Simulation summary

Q: What does r2SCAN+rVV10 give for a surface S atom (bonded to Zn, and to W of the adsorbate; accepting 2 H bonds from S; 0.2 Å below the adsorbate-free surface's top heavy atom) beside the adsorbed product of the step S-H* + WF6 → S-WF5* + HF on zinc-blende ZnS(110) with one H2S per outermost Zn, two thirds intact and one third as SH + H (areal coverage of 0.82 per square nanometer) (remark: the surface is metastable, as it has a lower form; the product may have lower forms)?
A: The sulfur–zinc bond length is 2.35 Å, the S(surface)-W(adsorbate) bond distance is 2.26 Å and the shortest H···acceptor distance among hydrogen bonds accepted from S is 2.48 Å.